Computed values

When InGaPSb [P2221] (on the lattice of InGaPAs) is calculated with DFT-r2SCAN, the calculated band gap is 0.42 eV.

When tetragonal Sr₂NbSnO₆ [I4/m] is calculated with WC, the density of states N(E) averaged over approximately E_F ± 0.2 eV is 0.279 states/eV per atom.

When La2CrCoO6 [R-3] is calculated with DFT-HSE06, the directionally averaged hole effective mass (harmonic mean) is 2.538 m_0, the highest zone-center phonon frequency of the computed cell is 729.2 1/cm, the largest local magnetic moment (spin contribution) is 3.179 μB and the mixing energy relative to LaCoO₃ and LaCrO₃ in the R3̄c structure is 3.209 meV per atom.

When L11 PtCu [R3̄m] is calculated with DFT-PBEsol, the calculated band gap is 0.00 eV.

When TiNbPtAl5 [Pmm2] is calculated with r2SCAN+rVV10, the cell volume per atom is 15.5 Å^3/atom.

When orthorhombic TiSiO₄ [Cmmm] (pressurized to 10 GPa) is calculated with DFT-r2SCAN (remark: without LO-TO splitting), the highest optical phonon frequency at Γ is 918 1/cm.

When HfNi5 [Cmmm] (-3% biaxial strain in the (100) plane) is calculated with DFT (LDA), the calculated band gap is 0.00 eV.

We ran DFT (LDA) on monoclinic Cs₂PbZn₂S₄ [C2/m] (remark: doubtful: it includes the strain energy of another functional's geometry) and found that its ΔH_f is -0.98 eV per atom.

When Rb2CaCl2I2 [I4/mmm] (-1% biaxial strain in the (001) plane) is calculated with DFT-r2SCAN (remark: without LO-TO splitting), the highest optical phonon frequency at Γ is 297 1/cm.

When orthorhombic ZrTaSi [Imma] is calculated with r2SCAN+SOC, the density of states N(E) averaged over approximately E_F ± 0.2 eV is 0.658 states/eV per atom.

When monoclinic Zn₂Ge₂Bi₃As [C2] (keeping the Zn₂Sn₂Bi₃As lattice) is calculated with HSEsol+SOC, the calculated band gap is 0.00 eV.

When orthorhombic As₂Se₅ [Fdd2] is calculated with DFT-r2SCAN, the ΔH_f is -0.07 eV per atom.

We ran DFT (LDA) on monoclinic Tl₂Li₃I₅ [C2/m] and found that its ν (Hill average) is 0.314, its v_L (polycrystal) is 2.660 km s⁻¹, its isotropic aggregate V_S is 1.386 km s⁻¹ and its Debye temperature from elastic constants is 147.9 K.

When cubic ZrIrAgAl [F4̄3m] is calculated with DFT-HSE06, the density of states N(E) averaged over approximately E_F ± 0.2 eV is 0.586 states/eV per atom and the ⟨v_F⟩ is 4.408 10⁵ m/s.

When BaSrAl2Ga2O8 [P-3] is calculated with DFT-r2SCAN, the minimum optical phonon frequency ω_min at the Γ point (imaginary modes negative) is 74.39 1/cm, the one-third of the trace of the high-frequency dielectric tensor is 3.069, the orientationally averaged refractive index in the long-wavelength limit is 1.752 and the optical birefringence (extraordinary minus ordinary) is -0.044.

When monoclinic NaHClBr [Cm] (+1.5% equibiaxial strain in (100)) is calculated with DFT-r2SCAN (remark: doubtful: two programs disagree under PBEsol), the min. Cl–1NN distance is 1.427 Å and the longest Cl–neighbour distance in the first coordination sphere is 1.427 Å.

We ran DFT (LDA) on cubic HfZr₃N [Pm3̄m] and found that its ν (Hill average) is 0.272, its v_L (polycrystal) is 5.528 km s⁻¹, its isotropic aggregate V_S is 3.096 km s⁻¹ and its Debye temperature from elastic constants is 393.8 K.

When cubic Cs₂NaZnF₆ [Fm3̄m] (pressurized to 16 GPa) is calculated with AM05 (remark: doubtful: the average over energy may be far from the value at the Fermi level itself, and can even change the other way), the density of states N(E) averaged over approximately E_F ± 0.2 eV is 1.078 states/eV per atom.

We ran DFT-PBEsol on orthorhombic Zn₂ZrO₄ [Pbam] and found that its B_0 is 166 GPa.

We ran r2SCAN50 on Ba3In2O6 [I4/mmm] and found that its calculated smallest direct gap is 5.774 eV.

We ran DFT-HSE06 on Ta2PtAg3 [R-3m] and found that its cell volume per atom is 17.2 Å^3/atom.

We ran r2SCAN+SOC on orthorhombic VMoN [Imma] and found that its calculated band gap is 0.00 eV.

We ran DFT-PBEsol on LuCd2 [P6/mmm] and found that its ΔH_f is -0.29 eV per atom.

We ran DFT-PBEsol on cubic AgTlInAlF₆ [F4̄3m] and found that its ΔH_f is -2.24 eV per atom.